DFT results

Q: What does PET-MAD-S 1.6+D3(BJ) (machine-learned potential) give for 1T-HfSe2 in P-3m1 (-1.5% uniaxial strain along [11-20])?
A: The volume is 24.9 Å³/atom.

Task: estimate the Stillinger-Weber (force field) result for ordered CdS0.75Te0.25 in R3m.
Answer: volume 26.9 Å³/atom

Task: estimate the MS-B86bl result for HfTiZnIn in P4mm (-1.2% equibiaxial strain in (001)).
Answer: volume 18.1 Å³/atom

Task: estimate the r2SCAN result for ScZrAg4Ga2 in P-6m2.
Answer: volume 18.8 Å³/atom

Q: What does PBEsol give for chalcopyrite ZnGeSb2 (+3% equibiaxial strain in (001))?
A: The volume is 28.9 Å³/atom.

Q: What does r2SCAN give for CdSiBi2 in I-42d?
A: The volume is 33.6 Å³/atom.

Task: estimate the r2SCAN result for Zr2TaRu6In3 in Cmmm.
Answer: volume 16.6 Å³/atom

Q: What does PBEsol give for niobium monotelluride (NbTe) in P-6m2?
A: The volume is 21.0 Å³/atom.

Q: What does PBEsol give for ordered Sr0.5Ca0.5Sc2O4 in F-43m (+1.5% equibiaxial strain in (110))?
A: The volume is 13.7 Å³/atom.

Task: estimate the PBEsol result for AuSbAs2 in I-42d.
Answer: volume 26.7 Å³/atom

Task: estimate the r2SCAN+D4 result for In6N4PAs in P3m1.
Answer: volume 18.7 Å³/atom

Task: estimate the HSE06 result for KSbO2 in C2/c.
Answer: volume 19.6 Å³/atom

Q: What does rev-vdW-DF2 give for AlSiSe in R-3m?
A: The volume is 23.7 Å³/atom.

Task: estimate the r2SCAN+rVV10 result for SrIrZnCd in Cm.
Answer: volume 23.9 Å³/atom

Q: What does LDA give for Pb3Sn3SeS5 in Cm (+1.5% equibiaxial strain in (100))?
A: The volume is 25.4 Å³/atom.

Task: estimate the PET-MAD-S 1.6 (machine-learned potential) result for Fr2AgBiBr6 in Fm-3m.
Answer: volume 36.3 Å³/atom

Task: estimate the optB88-vdW result for ordered In0.4Ga0.6P0.4As0.6 in Imm2 (-1% equibiaxial strain in (001)).
Answer: volume 25.0 Å³/atom

Task: estimate the HSE06 result for LaSnSbO6 in P312.
Answer: volume 14.2 Å³/atom

Q: What does HSE06 give for ZrTa2Hf3 in P4/mmm?
A: The volume is 21.2 Å³/atom.

Q: What does r2SCAN give for Ba2WO4 in I4/mmm?
A: The volume is 15.5 Å³/atom.

Q: What does r2SCAN give for Sr2HgO3 in I4/mmm?
A: The volume is 16.3 Å³/atom.

Task: estimate the r2SCAN result for vanadium sesquisulfide (V2S3) in R-3c.
Answer: volume 15.6 Å³/atom

Q: What does HISS give for CrAu4 in C2/m (+1.5% equibiaxial strain in (001))?
A: The volume is 17.5 Å³/atom.

Q: What does vdW-DF3-opt1 give for LiTaIrAl in F-43m (pressure: 8 GPa)?
A: The volume is 13.8 Å³/atom.

Task: estimate the optPBE-vdW result for Ca4TeSBr2 in P2/m.
Answer: volume 28.0 Å³/atom

Q: What does Stillinger-Weber (force field) give for Zn6S2TeSe3 in P1?
A: The volume is 22.8 Å³/atom.

Q: What does HSE06 give for KIrTe2 in P-3m1?
A: The volume is 28.1 Å³/atom.

Q: What does PET-OMAD-S (machine-learned potential) give for Ga4AlBN6 in R3 (pressure: 6 GPa)?
A: The volume is 9.9 Å³/atom.

Q: What does HSE06 give for Fe3Co2 in Fmmm?
A: The volume is 11.9 Å³/atom.

Task: estimate the PBEsol result for MoPt2Ag in P4/mmm.
Answer: volume 15.3 Å³/atom

Q: What does WC give for CaCu2Al in R-3m?
A: The volume is 19.0 Å³/atom.

Q: What does r2SCAN+D3(BJ) give for W4Nb3Mo in Cm (-0.75% equibiaxial strain in (001))?
A: The volume is 16.2 Å³/atom.